Calculated properties

a free-standing (001) film of 2 cation layers cut from polar orthorhombic (Pca21) ZrO2, polar axis c, with 2 H2O taken up on each face per 27 Å² cell by HSE06 on r2SCAN+rVV10 geometries (remark: not checked against measurements) -> energy of the uncleaved crystal above the bulk monoclinic phase (space group P21/c) 62.7 meV per cation